Calculated properties

Q: What does r2SCAN+rVV10 give for As substituting for Si at the coincidence interface of Pnma NiSi(010) with two sheets of graphene (substituting for Si 1.4 Å from the interface plane, one solute atom per 1.13 nm², matched at 4:21 surface cells, rotated by 12.6°, graphene strained by 2.4% and 1%) (remark: not checked against measurements; an idealized interface, with no sites tried inside the graphene)?
A: The segregation energy from a substitutional site in bulk NiSi (negative if bound) is -0.97 eV.

Q: What does r2SCAN give for the As_Si substitutional defect at the (101) twin boundary in MnP-type NiSi (solute swapped for a Si atom 1.8 Å from the plane of the boundary, one per 1.01 nm² of boundary area) (remark: not checked against measurements)?
A: The segregation energy from a substitutional site in bulk NiSi (negative if bound) is -0.18 eV.